* TiAl in P4/mmm, L10 structure, in hydrostatic tension: DFT-r2SCAN triaxial modulus 3B (three times the bulk modulus) 363 GPa